Simulation summary

- α-rhombohedral boron, -0.75% uniaxial deformation along [11̄00]: r2SCAN energy relative to the unstrained cell 0.583 meV/atom, uniaxial stress, positive in tension -3.258 GPa